Calculated properties

Q: What does r2SCAN meta-GGA give for the (10-10) face of Y5Ge3 (P63/mcm, no. 193) (YGe termination above Y)?
A: The electron work function is 3.0 eV.

Task: estimate the r2SCAN+rVV10 result for the (100) face of In3AgAs2Te2 (P-4m2, no. 115) (In2AsTe termination above AgInAsTe).
Answer: electron work function 4.0 eV

Q: What does r2SCAN meta-GGA give for the (010) face of Al3CoV12 (Pmmm, no. 47) (V termination above V4CoAl)?
A: The electron work function is 4.2 eV.

Task: estimate the r2SCAN meta-GGA result for the (110) face of AlCo2U2 (P4/mbm, no. 127) (half a layer of Co termination above U).
Answer: electron work function 3.2 eV

Q: What does r2SCAN meta-GGA give for the (100) face of Pt3V (Pm-3m, no. 221) (half a layer of Pt termination above VPt)?
A: The electron work function is 5.0 eV.

Q: What does r2SCAN meta-GGA give for the (101) face of D022 niobium trialuminide (Al termination above Al and Nb)?
A: The electron work function is 3.8 eV.

Q: What does r2SCAN meta-GGA give for the (130) face of Nb3SiC (Cmcm, no. 63) (Si termination above Nb)?
A: The electron work function is 4.3 eV.

Q: What does r2SCAN meta-GGA give for the (201) face of MoV2O8 (C2/m, no. 12) (half a layer of MoO termination above O)?
A: The electron work function is 6.6 eV.

Q: What does r2SCAN meta-GGA give for the (10-14) surface of LaNiO3 (R-3c) (ending in O over LaNiO)?
A: The electron work function is 5.6 eV.

Task: estimate the r2SCAN meta-GGA result for the (010) face of Cu2Y3 (Cmmm, no. 65) (Y termination above Cu).
Answer: electron work function 2.9 eV

Task: estimate the r2SCAN meta-GGA result for the (100) face of antiperovskite RhMn3N (Mn2N termination above MnRh).
Answer: electron work function 3.6 eV

Q: What does r2SCAN meta-GGA give for the (10-11) face of Ni3La (R-3m, no. 166) (La termination above Ni)?
A: The electron work function is 2.6 eV.

Task: estimate the r2SCAN meta-GGA result for the (10-12) face of molybdenum dinitride (P63/mmc, no. 194) (MoN2 termination above MoN2).
Answer: electron work function 4.8 eV

Task: estimate the r2SCAN meta-GGA result for the (100) face of fluorite-type Ga2Pt (2 Ga termination above Pt).
Answer: electron work function 3.8 eV

Q: What does r2SCAN meta-GGA give for the (110) face of GaSc3C (Pm-3m, no. 221) (half a layer of Sc termination above ScGaC)?
A: The electron work function is 2.4 eV.

Task: estimate the r2SCAN meta-GGA result for the (10-10) face of NiCo5 (P-62m, no. 189) (2 Co termination above CoNi).
Answer: electron work function 4.4 eV